At the DFT (PBE) level, NaLiTaNbO6 (R3) shows a crystallographic density D_x of 5.651 g cm⁻³, a mean NN distance of 1.976 Å, a length of lattice vector a of 5.401 Å, a cell parameter along the c axis of 13.95 Å, an avg. distance from Li to its 6 NNs of 2.237 Å and an avg. distance from Na to its 6 NNs of 2.437 Å.
At the DFT (PBEsol) level, ScNbO4 (I41/a) shows a crystallographic density D_x of 5.195 g cm⁻³, a mean NN distance of 1.930 Å, a length of lattice vector a of 4.980 Å, a cell parameter along the c axis of 10.41 Å and an avg. distance from Sc to its 8 NNs of 2.214 Å.
According to DFT (PBEsol), cubic Ba2HfO6Ti (Fm-3m, No. 225) has a crystallographic density D_x of 7.428 g cm⁻³, a mean NN distance of 2.167 Å, a length of lattice vector a of 8.112 Å and an avg. distance from Ba to its 12 NNs of 2.869 Å.
According to DFT (PBEsol), monoclinic AlAsGaIn2P3 (Cm, No. 8) has a crystallographic density D_x of 4.400 g cm⁻³, a mean NN distance of 2.417 Å, a length of lattice vector a of 13.39 Å, a unit cell dimension b of 4.041 Å, a cell parameter along the c axis of 6.997 Å and a cell angle beta (conventional cell) of 99.84 degrees.
At the DFT-LDA level, Ti4TaMo2Al9 (Pmmm) shows a crystallographic density D_x of 5.535 g cm⁻³, a mean NN distance of 2.732 Å, a length of lattice vector a of 5.495 Å, a unit cell dimension b of 5.500 Å, a cell parameter along the c axis of 8.011 Å and an avg. distance from Mo to its 12 NNs of 2.772 Å.
According to PBE+D3(BJ), monoclinic Br4Cl4HfZr (P2, No. 3) has a crystallographic density D_x of 4.040 g cm⁻³, a mean NN distance of 2.465 Å, a length of lattice vector a of 6.335 Å, a unit cell dimension b of 7.656 Å, a cell parameter along the c axis of 6.432 Å and a cell angle beta (conventional cell) of 105.6 degrees.
According to DFT (PBE), cubic AsGa4P3 (P-43m, No. 215) has a crystallographic density D_x of 4.309 g cm⁻³, a mean NN distance of 2.402 Å, a length of lattice vector a of 5.563 Å, an avg. distance from P to its 4 NNs of 2.395 Å and an avg. distance from As to its 4 NNs of 2.452 Å.
According to r2SCAN meta-GGA, LuSc7Te (P-6) has a crystallographic density D_x of 4.580 g cm⁻³, a mean NN distance of 3.060 Å, a length of lattice vector a of 8.527 Å, a cell parameter along the c axis of 3.554 Å, an avg. distance from Lu to its 11 NNs of 3.250 Å and an avg. distance from Sc to its 11 NNs of 3.292 Å.
At the DFT (PBEsol) level, monoclinic CN4Nb2SiZr4 (Cm, No. 8) shows a crystallographic density D_x of 6.608 g cm⁻³, a mean NN distance of 2.194 Å, a length of lattice vector a of 10.82 Å, a unit cell dimension b of 6.010 Å, a cell parameter along the c axis of 5.807 Å and a cell angle beta (conventional cell) of 120.6 degrees.
At the DFT (PBE) level, monoclinic Cd3Mn2O6Zn (Cm, No. 8) shows a crystallographic density D_x of 5.629 g cm⁻³, a mean NN distance of 2.069 Å, a length of lattice vector a of 12.77 Å, a unit cell dimension b of 3.480 Å, a cell parameter along the c axis of 8.352 Å and a cell angle beta (conventional cell) of 104.8 degrees.
According to DFT (PBEsol), tetragonal Co5FeMn2 (I4/mmm, No. 139) has a crystallographic density D_x of 8.578 g cm⁻³, a mean NN distance of 2.437 Å, a length of lattice vector a of 5.635 Å, a cell parameter along the c axis of 5.614 Å, an avg. distance from Fe to its 8 NNs of 2.437 Å and an avg. distance from Co to its 8 NNs of 2.437 Å.
According to DFT (PBEsol), orthorhombic CdO2Zn (Cmmm, No. 65) has a crystallographic density D_x of 6.029 g cm⁻³, a mean NN distance of 2.014 Å, a length of lattice vector a of 7.891 Å, a unit cell dimension b of 8.699 Å, a cell parameter along the c axis of 3.367 Å and an avg. distance from Cd to its 4 NNs of 2.185 Å.
According to PBE+D3(BJ), Ag2BrI (P4mm) has a crystallographic density D_x of 6.327 g cm⁻³, a mean NN distance of 2.800 Å and an avg. distance from Br to its 4 NNs of 2.780 Å.
At the DFT (PBEsol) level, cubic Ga4N3P (P-43m, No. 215) shows a crystallographic density D_x of 5.476 g cm⁻³, a mean NN distance of 2.032 Å, a length of lattice vector a of 4.743 Å, an avg. distance from P to its 4 NNs of 2.214 Å and an avg. distance from N to its 4 NNs of 2.006 Å.
According to DFT (PBEsol), monoclinic Ga2Li5NaZn (Cm, No. 8) has a crystallographic density D_x of 2.564 g cm⁻³, a mean NN distance of 2.658 Å, a length of lattice vector a of 7.943 Å, a unit cell dimension b of 4.629 Å, a cell parameter along the c axis of 9.675 Å and a cell angle beta (conventional cell) of 107.1 degrees.
At the r2SCAN+D3(BJ) level, Hf3ZrTe5Se3 (Cm) shows a crystallographic density D_x of 7.149 g cm⁻³, a mean NN distance of 2.758 Å, a length of lattice vector a of 27.42 Å, a unit cell dimension b of 3.891 Å, a cell parameter along the c axis of 6.726 Å and a cell angle beta (conventional cell) of 103.6 degrees.